triclinic Cs₄Ge₂MnO₇ in P1̄
functional: PBE+U
magnetic moment per atom: 0.4 μ_B/atom

trigonal CHfN₂Ta₂ in P3̄m1
functional: MACE-MPA-0 (machine-learned potential)
second-order elastic constant C44: 157.5 GPa

orthorhombic ordered PdGe₀.₅Si₀.₅ in Pmn2₁
functional: PBEsol
atomic volume: 15 A^3/atom

orthorhombic C₂CoLu₂Pt in Pmmm
functional: MACE-MPA-0 (machine-learned potential)
remark: without LO-TO splitting
highest-frequency Γ mode without LO–TO splitting: 950 cm⁻¹